Computed values

r2SCAN gives Ni<sub>2</sub>SbSnTi<sub>2</sub> (R3m) a bulk modulus of 138 GPa.
r2SCAN predicts that AsCrMn<sub>2</sub>N (I-42m) has a bulk modulus of 87 GPa.
r2SCAN gives AlCaLaO<sub>4</sub> (I4mm) a bulk modulus of 169 GPa.
r2SCAN predicts that B<sub>2</sub>VW<sub>2</sub> (P4/mbm) has a bulk modulus of 334 GPa.